Relaxed structures from a DFT study of these cases:
- an O vacancy with 2 N in place of 2 O beside it near the interface of amorphous Al2O3 on ZnO(11-20)
- an O vacancy near the interface of amorphous Al2O3 on ZnO(11-20)

They can include metastable forms and reference structures, such as a clean host or a free molecule. Learned potentials proposed many of the starting structures, and made any amorphous part.

A periodic cell (Al50N2O136Zn64, charge +2), relaxed in r2SCAN:
252
Lattice="11.2082 0 0 0 10.4233 0 0 0 24.4161" pbc="T T T"
Zn 7.501 2.647 0.279
O 3.906 7.13 0.544
O 9.622 1.697 0.627
O 7.544 10.018 0.594
Zn 9.53 10.165 0.588
Zn 3.807 5.128 0.66
Zn 1.845 2.581 0.81
O 7.533 4.548 0.752
O 1.856 4.589 0.802
Zn 1.97 7.897 0.776
O 1.97 9.799 0.761
Zn 3.723 0.024 0.942
O 3.756 2.028 0.869
Zn 9.282 5.205 0.944
O 9.45 7.234 0.864
Zn 7.624 7.907 0.853
O 6.711 2.053 2.209
Zn 10.34 2.512 2.247
Zn 6.725 0.103 2.298
O 4.729 4.627 2.32
Zn 6.635 5.184 2.288
Zn 4.824 7.778 2.256
O 10.391 9.74 2.319
O 4.879 9.765 2.329
Zn 1.03 10.387 2.322
O 1.024 1.944 2.419
Zn 4.876 2.664 2.388
O 10.413 4.503 2.376
O 1.131 7.161 2.444
O 6.676 7.177 2.389
Zn 10.488 7.789 2.418
Zn 1.035 5.211 2.502
Zn 7.619 2.624 3.84
O 9.473 1.958 3.927
O 3.935 7.197 3.932
O 2.064 9.802 3.937
O 7.632 9.781 3.892
Zn 3.934 10.403 3.941
Zn 9.491 10.41 3.907
O 3.927 1.961 3.969
Zn 2.054 2.569 3.957
O 2.056 4.543 4.018
O 7.597 4.59 3.965
Zn 3.901 5.224 3.984
Zn 9.466 5.169 3.976
O 9.499 7.143 3.999
Zn 2.078 7.838 4.001
Zn 7.639 7.799 3.969
Zn 6.75 -0.001 5.516
O 6.744 1.976 5.531
Zn 4.882 2.608 5.549
Zn 10.468 2.586 5.481
Zn 4.885 7.807 5.538
Zn 10.485 7.799 5.546
O 4.894 9.78 5.541
O 10.482 9.772 5.505
Zn 1.132 10.414 5.531
O 1.121 1.962 5.592
O 4.864 4.582 5.592
O 10.474 4.558 5.567
Zn 1.127 5.198 5.608
Zn 6.73 5.206 5.592
O 1.142 7.171 5.616
O 6.743 7.179 5.624
O 9.558 1.963 7.141
Zn 2.11 2.608 7.136
Zn 7.701 2.606 7.107
O 2.118 9.783 7.125
O 7.711 9.784 7.136
Zn 3.975 10.421 7.131
Zn 9.565 10.415 7.091
O 3.972 1.976 7.197
O 2.111 4.576 7.207
O 7.689 4.58 7.234
Zn 3.974 5.211 7.217
Zn 9.554 5.205 7.154
O 3.985 7.185 7.204
O 9.566 7.173 7.188
Zn 2.122 7.812 7.176
Zn 7.707 7.809 7.196
Zn 1.2 0.012 8.706
Zn 6.807 0.004 8.733
Zn 4.96 2.625 8.745
Zn 10.538 2.604 8.679
Zn 10.561 7.814 8.724
O 4.957 9.795 8.732
O 10.552 9.788 8.702
O 1.192 1.987 8.8
O 6.819 1.982 8.79
O 10.529 4.57 8.773
Zn 1.194 5.207 8.805
O 1.208 7.181 8.836
Zn 4.96 7.822 8.771
O 4.939 4.593 8.85
Zn 6.797 5.214 8.853
O 6.823 7.185 8.883
Zn 9.604 10.417 10.246
Zn 4.04 0.046 10.302
Zn 2.244 2.644 10.289
Zn 7.741 2.643 10.348
Zn 9.571 5.213 10.321
Zn 2.26 7.808 10.342
O 2.203 9.776 10.261
O 4.096 2.028 10.425
O 9.6 1.969 10.352
O 2.189 4.611 10.406
O 4.112 7.182 10.445
O 9.623 7.182 10.361
O 7.761 9.78 10.359
Zn 4.078 5.207 10.494
Zn 7.765 7.808 10.455
O 7.709 4.611 10.559
Zn 10.701 2.619 11.771
O 1.296 1.87 11.947
O 10.658 4.569 11.9
Zn 10.62 7.733 11.927
O 4.992 9.789 11.9
O 10.65 9.779 11.881
Zn 1.38 10.306 11.924
Zn 6.834 10.346 11.985
O 6.873 1.964 12.069
Zn 4.939 2.661 12.105
Zn 1.35 5.24 12.082
O 1.356 7.265 12.099
Zn 4.981 7.776 12.101
O 5.014 4.659 12.223
Zn 6.913 5.186 12.301
O 6.904 7.195 12.331
O 2.562 4.182 13.243
O 2.68 9.512 13.19
O 3.738 1.647 13.324
O 8.139 9.518 13.259
Al 9.727 10.218 13.309
O 9.464 1.611 13.384
Al 2.184 2.474 13.395
Al 9.951 5.193 13.427
O 3.796 6.879 13.428
Al 7.842 2.417 13.475
N 8.282 4.203 13.476
N 9.676 7.081 13.535
Al 2.312 7.844 13.523
Al 4.206 10.369 13.459
Al 7.973 7.775 13.649
Al 3.981 5.113 13.761
O 0.412 5.516 14.211
O 0.68 2.867 14.314
O 5.533 9.958 14.463
O 10.975 0.02 14.554
Al 10.683 1.755 14.746
O 9.147 4.33 14.824
O 6.963 1.877 14.89
O 4.862 4.044 14.865
Al 11.002 7.033 14.877
O 1.192 8.143 14.928
Al 1.286 4.369 15.358
O 7.544 7.545 15.397
Al 6.794 0.129 15.46
O 2.858 5.518 15.551
O 2.182 0.477 15.764
Al 0.925 9.76 15.755
O 8.552 10.014 15.844
Al 6.093 3.119 15.932
O 6.77 4.85 16.238
O 9.924 2.058 16.285
O 2.261 3.136 16.264
Al 3.754 4.046 16.327
Al 6.377 6.578 16.396
O 10.228 7.194 16.406
O 4.947 7.626 16.379
Al 9.611 3.813 16.545
Al 8.834 8.266 16.456
O 11.159 4.655 16.553
O 4.589 2.5 16.838
Al 3.016 1.48 16.971
Al 3.437 6.648 17.006
O 6.253 0.001 17.126
Al 9.502 0.498 17.099
O 10.96 9.859 17.196
O 7.17 2.729 17.354
O 4.408 5.221 17.555
O 1.671 6.682 17.623
Al 4.913 9.042 17.698
O 3.766 10.366 17.836
Al 0.084 5.905 17.915
Al 7.228 4.578 17.957
O 9.006 4.442 18.083
O 7.054 6.532 18.055
O 8.787 8.664 18.138
Al 6.929 1.231 18.258
O 3.734 7.801 18.432
O 8.635 0.808 18.571
O 2.085 1.533 18.582
Al 10.757 8.956 18.816
Al 7.46 7.958 19.04
O 2.712 4.079 19.082
O 0.239 4.604 19.14
O 10.651 7.167 19.109
Al 2.159 7.547 19.112
Al 1.244 2.993 19.217
Al 4.411 4.461 19.17
O 6.028 9.002 19.198
O 1.411 9.136 19.22
Al 2.679 10.414 19.225
O 10.781 2.276 19.345
O 6.153 4.087 19.29
Al 9.867 3.867 19.642
O 6.22 1.396 19.946
Al 9.613 1.216 20.154
O 10.23 9.883 20.24
O 8.561 2.726 20.296
O 2.047 6.533 20.482
Al 5.638 10.178 20.494
Al 6.899 3.066 20.578
O 8.082 7.563 20.605
Al 9.771 6.843 20.66
O 3.826 10.201 20.655
Al 2.351 4.733 20.831
O 4.177 4.687 20.916
O 9.48 5.117 20.901
O 1.561 3.066 21.004
O 6.86 4.331 21.839
O 10.979 7.55 21.775
O 6.602 9.577 21.853
O 1.33 0.092 22.015
O 10.113 1.145 22
Al 10.815 9.878 21.969
Al 5.29 5.028 22.215
O 5.431 6.783 22.205
Al 1.558 7.055 22.161
Al 7.074 7.694 22.201
Al 1.576 1.893 22.263
Al 3.084 10.049 22.356
Al 8.648 4.859 22.518
O 1.881 5.266 22.483
O 2.894 8.21 22.541
O 3.257 1.527 22.718
O 8.448 6.684 22.859
O 8.742 3.226 23.13
Al 10.092 2.221 23.419
Al 4.539 7.875 23.433
O 10.102 9.164 23.439
O 6.091 1.517 23.631
O 0.648 2.648 23.59
O 4.622 4.106 23.582
O 10.299 5.237 23.615
Al 10.177 7.308 23.572
O 4.481 9.757 23.572
Al 6.332 10.11 23.618
Al 4.517 2.329 23.692
Al 0.836 5.096 23.851
O 0.819 6.977 23.945
O 6.358 8.201 23.857

A periodic cell (Al50N2O136Zn64, charge +2), relaxed in r2SCAN:
252
Lattice="11.2082 0 0 0 10.4233 0 0 0 24.4161" pbc="T T T"
Zn 7.519 2.692 0.269
O 3.934 7.168 0.525
O 9.666 1.751 0.592
Zn 3.824 5.167 0.621
O 7.555 10.061 0.588
Zn 9.549 10.214 0.597
Zn 1.861 2.627 0.801
O 1.858 4.626 0.767
O 7.553 4.599 0.751
Zn 1.977 7.913 0.778
Zn 7.617 7.954 0.827
O 1.994 9.814 0.823
Zn 3.74 0.078 0.93
O 3.78 2.087 0.851
O 9.454 7.294 0.852
Zn 9.305 5.267 0.957
O 6.727 2.097 2.203
Zn 6.727 0.139 2.296
Zn 10.344 2.537 2.258
O 4.733 4.663 2.298
Zn 6.638 5.222 2.293
Zn 4.819 7.815 2.259
O 4.876 9.806 2.337
O 10.38 9.783 2.349
O 1.036 1.977 2.403
Zn 4.879 2.694 2.396
O 10.403 4.537 2.394
O 6.682 7.215 2.379
Zn 1.029 10.411 2.362
Zn 1.038 5.241 2.479
O 1.115 7.194 2.451
Zn 10.466 7.827 2.451
O 9.479 1.982 3.941
Zn 7.622 2.647 3.858
O 3.912 7.222 3.922
O 7.617 9.806 3.891
Zn 9.484 0.001 3.966
O 3.914 1.984 3.96
Zn 2.033 2.585 3.987
O 2.031 4.567 4.018
O 7.589 4.621 3.965
Zn 3.881 5.244 3.967
Zn 9.469 5.193 4.018
O 9.491 7.174 4.045
Zn 7.623 7.822 3.993
Zn 2.042 7.85 4.04
O 2.034 9.821 3.991
Zn 3.908 10.42 3.952
Zn 6.719 0.008 5.519
O 6.728 1.992 5.526
Zn 10.447 2.587 5.54
O 1.109 1.97 5.622
Zn 4.855 2.612 5.567
O 4.839 4.592 5.573
O 10.44 4.57 5.621
Zn 1.103 5.198 5.631
Zn 6.709 5.215 5.604
O 6.716 7.192 5.644
Zn 4.847 7.815 5.554
O 4.856 9.791 5.555
O 10.44 9.779 5.576
Zn 1.095 10.414 5.601
O 1.104 7.177 5.651
Zn 10.436 7.8 5.656
Zn 7.686 2.595 7.126
O 7.671 9.776 7.117
O 3.939 1.967 7.195
O 9.547 1.952 7.191
Zn 2.066 2.581 7.224
O 2.066 4.56 7.233
O 7.662 4.577 7.235
Zn 3.928 5.202 7.202
Zn 9.538 5.194 7.247
O 3.921 7.179 7.193
O 2.054 9.772 7.207
Zn 3.913 10.409 7.153
Zn 9.538 10.39 7.213
O 9.523 7.169 7.313
Zn 2.04 7.794 7.264
Zn 7.658 7.805 7.259
Zn 6.747 10.416 8.709
O 6.787 1.976 8.79
Zn 4.913 2.592 8.774
Zn 10.51 2.57 8.775
O 4.917 4.57 8.808
Zn 4.891 7.809 8.774
O 10.485 9.729 8.819
O 4.886 9.782 8.755
Zn 1.124 10.393 8.818
O 1.172 1.955 8.89
O 10.47 4.552 8.875
Zn 1.144 5.156 8.852
Zn 6.77 5.212 8.857
O 1.1 7.135 8.896
O 6.765 7.178 8.951
Zn 10.441 7.757 8.952
O 7.745 9.724 10.247
Zn 3.911 0.002 10.325
Zn 7.769 2.64 10.329
O 9.593 1.895 10.4
O 4.037 1.979 10.428
O 2.127 4.541 10.444
Zn 3.993 5.15 10.419
O 3.912 7.131 10.362
O 2.081 9.734 10.399
Zn 2.158 2.555 10.491
O 7.71 4.622 10.527
Zn 9.632 5.131 10.549
Zn 2.039 7.769 10.474
Zn 9.606 10.314 10.471
Zn 7.711 7.787 10.579
O 9.58 7.118 10.696
Zn 6.844 0.045 11.782
Zn 10.714 2.262 11.928
Zn 4.776 7.767 11.938
O 4.99 9.795 11.873
O 6.853 2.01 12.01
O 10.682 4.308 12.038
Zn 4.911 2.562 12.099
O 5.007 4.589 12.091
Zn 1.287 5.136 12.129
O 10.547 9.742 12.105
Zn 1.255 10.23 12.143
O 1.391 1.781 12.195
Zn 6.907 5.241 12.265
O 1.23 7.162 12.275
O 6.646 7.25 12.369
Zn 10.407 7.726 12.377
O 7.949 9.566 13.092
O 2.749 9.387 13.2
O 2.523 4.148 13.325
N 8.27 4.303 13.256
O 9.378 1.556 13.401
Al 7.845 2.474 13.432
O 3.787 6.781 13.41
O 3.833 1.579 13.451
Al 4.242 10.285 13.464
Al 4.042 5.025 13.561
Al 2.325 7.753 13.599
Al 2.225 2.409 13.784
Al 10.125 4.379 13.758
Al 6.942 8.313 13.802
Al 9.604 9.87 13.778
O 0.444 2.95 14.319
N 9.843 8.025 14.304
O 0.213 5.476 14.376
O 5.709 9.664 14.375
O 11.126 0.158 14.593
O 6.778 1.959 14.755
O 4.909 4.202 14.84
Al 10.421 1.789 14.88
Al 11.151 7.049 15.1
O 1.402 8.072 15.114
O 9.395 3.564 15.183
O 7.293 7.431 15.31
Al 6.849 0.261 15.351
Al 1.265 4.323 15.401
O 8.596 10.291 15.464
O 2.44 0.331 15.716
O 2.473 2.938 15.7
O 2.681 5.489 15.743
Al 1.018 9.791 15.734
Al 6.165 3.195 15.932
Al 8.923 7.766 16.004
Al 3.77 4.108 16.237
O 6.859 4.844 16.229
O 4.856 7.693 16.308
Al 6.189 6.485 16.451
O 10.157 1.692 16.627
O 10.28 6.688 16.582
Al 3.172 1.445 16.875
O 4.635 2.632 16.87
Al 9.905 3.425 16.916
O 0.273 4.305 16.896
O 6.294 0.089 16.99
Al 3.375 6.711 16.997
Al 9.419 0.034 17.098
O 11.092 9.645 17.196
O 7.302 2.719 17.314
O 4.548 5.351 17.428
O 8.654 8.714 17.515
Al 4.985 9.072 17.638
O 1.683 6.808 17.75
O 3.918 0.026 17.869
Al 7.396 4.602 17.914
Al 0.101 5.924 17.985
O 7.109 6.542 18.008
Al 7.004 1.234 18.204
O 9.156 4.439 18.179
O 2.141 1.594 18.423
O 3.877 7.825 18.449
O 8.645 0.663 18.604
O 2.764 4.151 18.835
Al 7.595 8.058 18.805
Al 11.12 9 18.877
Al 4.482 4.509 19.039
Al 1.301 3.053 19.089
O 10.629 7.298 19.127
O 6.155 9.108 19.088
Al 2.819 0.142 19.224
O 6.228 4.132 19.205
Al 2.348 7.635 19.175
O 10.821 2.394 19.288
O 1.635 9.234 19.316
O 0.367 4.753 19.404
Al 9.948 3.954 19.769
O 6.271 1.459 19.885
Al 9.669 1.247 20.064
O 10.389 9.948 20.182
O 8.625 2.756 20.299
Al 5.725 10.239 20.424
Al 6.947 3.116 20.508
O 2.146 6.631 20.51
O 8.128 7.727 20.456
Al 2.287 4.804 20.683
Al 9.762 6.961 20.671
O 3.92 10.296 20.658
O 4.158 4.735 20.778
O 1.731 3.032 20.858
O 9.462 5.223 20.925
O 6.855 4.377 21.785
O 11.018 7.638 21.774
O 6.634 9.645 21.82
O 1.379 0.166 22.023
O 10.145 1.19 21.955
Al 10.875 9.933 21.959
Al 5.263 5.081 22.099
O 5.442 6.841 22.138
Al 7.085 7.785 22.095
Al 1.636 1.973 22.212
Al 1.586 7.089 22.168
Al 3.134 10.111 22.342
O 1.806 5.259 22.381
Al 8.628 4.94 22.513
O 2.918 8.27 22.544
O 3.292 1.584 22.721
O 8.476 6.8 22.758
O 8.749 3.292 23.115
Al 10.104 2.27 23.37
Al 4.569 7.92 23.41
O 10.159 9.234 23.447
O 0.662 2.779 23.504
O 4.618 4.176 23.506
O 6.121 1.574 23.633
O 10.274 5.312 23.613
Al 10.213 7.373 23.563
O 4.51 9.81 23.574
Al 6.355 10.162 23.596
Al 4.55 2.398 23.672
Al 0.821 5.064 23.788
O 6.387 8.246 23.801
O 0.855 6.981 23.931

A periodic cell (Al50N2O136Zn64, charge +3, net moment 1 μB), relaxed in r2SCAN:
252
Lattice="11.2082 0 0 0 10.4233 0 0 0 24.4161" pbc="T T T"
Zn 7.549 2.613 0.289
O 3.937 7.169 0.532
O 9.619 1.743 0.618
Zn 3.836 5.168 0.641
O 7.566 10.058 0.608
Zn 9.554 10.205 0.59
Zn 1.881 2.622 0.824
O 1.888 4.629 0.819
Zn 2.003 7.928 0.788
O 1.998 9.829 0.783
Zn 3.746 0.072 0.94
O 3.791 2.072 0.857
O 7.591 4.512 0.859
Zn 9.33 5.238 0.924
O 9.469 7.258 0.853
Zn 7.651 7.957 0.861
O 6.723 2.088 2.201
Zn 6.726 0.133 2.307
Zn 10.353 2.536 2.256
O 4.744 4.663 2.312
Zn 6.63 5.236 2.324
Zn 4.827 7.818 2.26
O 4.885 9.804 2.335
O 10.394 9.775 2.323
Zn 1.038 10.413 2.334
O 1.031 1.972 2.408
Zn 4.883 2.7 2.398
O 10.415 4.533 2.372
O 1.133 7.195 2.437
O 6.683 7.208 2.377
Zn 10.491 7.824 2.429
Zn 1.039 5.248 2.507
Zn 3.917 0.004 3.949
Zn 9.487 0.008 3.924
O 3.916 1.986 3.947
O 9.468 1.98 3.916
Zn 7.616 2.637 3.856
O 7.596 4.609 3.943
O 3.921 7.224 3.912
O 2.049 9.824 3.948
O 7.624 9.81 3.891
Zn 2.042 2.59 3.97
O 2.037 4.565 4.022
Zn 9.47 5.192 3.991
Zn 3.877 5.253 3.971
O 9.491 7.164 3.989
Zn 7.635 7.831 3.979
Zn 2.063 7.861 4.019
Zn 6.721 0.007 5.526
O 6.715 1.986 5.5
Zn 10.444 2.594 5.502
Zn 4.852 7.822 5.546
O 4.865 9.795 5.539
O 10.452 9.78 5.516
O 1.096 1.97 5.576
Zn 4.853 2.619 5.554
O 4.831 4.595 5.567
O 10.443 4.568 5.574
Zn 1.096 5.208 5.623
Zn 6.693 5.224 5.569
O 1.113 7.18 5.606
O 6.712 7.194 5.596
Zn 10.454 7.805 5.574
Zn 1.101 10.421 5.551
O 9.521 1.954 7.127
Zn 7.662 2.591 7.109
O 2.072 9.777 7.133
O 7.671 9.781 7.126
Zn 3.929 10.417 7.142
Zn 9.53 10.403 7.127
O 3.927 1.973 7.165
Zn 2.064 2.599 7.153
O 2.052 4.57 7.215
O 7.648 4.567 7.162
Zn 3.911 5.21 7.195
Zn 9.514 5.191 7.19
O 3.935 7.183 7.177
O 9.524 7.162 7.188
Zn 2.069 7.807 7.201
Zn 7.666 7.809 7.196
O 6.753 1.954 8.746
Zn 4.9 2.607 8.744
Zn 10.48 2.578 8.7
O 4.896 9.779 8.729
O 10.498 9.753 8.722
Zn 1.143 10.405 8.733
Zn 6.752 10.399 8.744
O 1.137 1.96 8.782
O 10.46 4.546 8.803
O 4.852 4.579 8.815
Zn 1.12 5.18 8.831
Zn 6.712 5.204 8.762
O 1.149 7.154 8.831
O 6.756 7.174 8.843
Zn 4.888 7.808 8.777
Zn 10.495 7.776 8.768
Zn 3.971 0.008 10.319
O 9.541 1.912 10.329
Zn 2.165 2.61 10.302
Zn 7.677 2.589 10.33
O 2.132 9.736 10.28
O 7.706 9.743 10.343
Zn 9.56 10.352 10.303
O 4.017 1.992 10.388
O 2.058 4.575 10.45
O 7.638 4.565 10.378
Zn 9.518 5.148 10.411
Zn 3.938 5.183 10.449
O 9.564 7.127 10.39
O 4.023 7.157 10.424
Zn 2.16 7.767 10.38
Zn 7.704 7.775 10.436
Zn 10.622 2.527 11.79
O 1.241 1.833 11.939
O 10.593 9.71 11.939
O 4.938 9.758 11.897
O 6.796 1.896 12.024
O 10.537 4.465 12.024
Zn 10.518 7.648 12.002
Zn 1.302 10.263 11.955
Zn 6.798 10.295 12.006
Zn 4.891 2.607 12.067
O 4.858 4.616 12.14
Zn 6.73 5.187 12.056
O 1.272 7.19 12.132
Zn 4.899 7.76 12.084
Zn 1.215 5.156 12.172
O 6.826 7.198 12.26
N 8.018 4.3 13.133
O 2.641 9.476 13.188
O 8.125 9.451 13.239
O 3.704 1.611 13.304
O 9.367 1.61 13.31
O 2.485 4.14 13.326
Al 2.137 2.401 13.396
Al 7.775 2.49 13.4
O 3.738 6.845 13.423
Al 9.689 10.233 13.376
Al 2.253 7.814 13.519
Al 4.17 10.337 13.472
Al 9.755 4.961 13.618
N 9.592 6.94 13.601
Al 7.917 7.705 13.603
Al 3.944 5.074 13.726
O 0.337 5.405 14.342
O 0.746 2.732 14.422
O 5.532 9.952 14.447
O 10.943 0.161 14.57
O 6.974 1.874 14.845
Al 10.452 1.97 14.79
O 4.884 4.046 14.834
Al 10.965 6.973 14.848
O 1.089 8.153 14.883
O 9.56 3.704 14.964
Al 6.828 0.113 15.406
Al 1.341 4.263 15.36
O 7.505 7.492 15.36
O 2.861 5.486 15.581
Al 0.916 9.832 15.684
O 2.311 0.374 15.791
O 8.588 9.932 15.767
Al 6.15 3.111 15.898
O 6.818 4.841 16.192
O 2.334 3.096 16.34
Al 3.81 4.033 16.314
Al 6.354 6.548 16.373
O 10.219 7.04 16.436
O 4.948 7.633 16.353
Al 8.811 8.164 16.397
O 10.044 1.85 16.519
Al 9.753 3.597 16.716
O 0.088 4.565 16.742
O 4.671 2.498 16.834
Al 3.091 1.454 16.959
Al 3.458 6.651 16.976
O 6.329 0.003 17.095
Al 9.49 0.276 17.158
O 11.046 9.757 17.212
O 7.251 2.736 17.331
O 4.463 5.231 17.529
O 1.7 6.793 17.606
Al 4.975 9.033 17.685
Al 0.05 6.112 17.785
Al 7.284 4.574 17.904
O 3.872 10.379 17.878
O 7.095 6.538 18.016
O 8.751 8.721 18.027
O 9.05 4.447 18.107
Al 6.979 1.241 18.23
O 3.837 7.757 18.457
O 8.666 0.8 18.629
O 2.17 1.533 18.621
Al 11.012 9.032 18.87
O 0.261 4.715 19.005
Al 7.499 7.981 18.992
O 2.759 4.131 19.108
Al 4.474 4.493 19.146
O 10.696 7.274 19.102
Al 2.269 7.541 19.126
Al 1.351 2.997 19.213
O 6.079 9.025 19.198
Al 2.807 0.018 19.26
O 6.212 4.112 19.258
O 1.57 9.149 19.316
O 10.849 2.386 19.365
Al 9.885 3.918 19.645
O 6.274 1.436 19.933
Al 9.669 1.266 20.135
O 10.355 9.953 20.228
O 8.624 2.779 20.325
Al 6.945 3.097 20.543
O 2.053 6.519 20.485
Al 5.718 10.214 20.482
Al 9.824 6.937 20.641
O 8.132 7.609 20.572
O 3.917 10.248 20.693
O 4.265 4.707 20.909
Al 2.457 4.761 20.875
O 9.614 5.188 20.884
O 1.582 3.143 21.013
O 6.942 4.386 21.802
O 11.031 7.616 21.775
O 6.666 9.617 21.857
O 1.383 0.152 22.043
O 10.149 1.193 22.001
Al 10.873 9.933 21.981
Al 5.372 5.071 22.204
O 5.481 6.826 22.192
Al 1.608 7.095 22.167
Al 7.121 7.743 22.177
Al 1.621 1.952 22.272
Al 3.14 10.1 22.358
Al 8.721 4.909 22.464
O 1.987 5.312 22.525
O 2.943 8.253 22.522
O 3.308 1.596 22.708
O 8.495 6.718 22.833
O 8.787 3.307 23.159
Al 10.128 2.271 23.416
Al 4.581 7.912 23.423
O 10.139 9.211 23.444
O 6.142 1.553 23.634
O 0.681 2.701 23.596
O 4.713 4.156 23.583
O 10.351 5.285 23.609
Al 10.221 7.356 23.566
O 4.521 9.799 23.582
Al 6.371 10.141 23.615
Al 4.571 2.379 23.689
O 6.404 8.234 23.849
Al 0.89 5.137 23.855
O 0.86 7.02 23.941
